Calculated properties

rhombohedral Rb4LaCe3S8 (space group R-3m); r²SCAN+rVV10; cell volume per atom 30 Å3/atom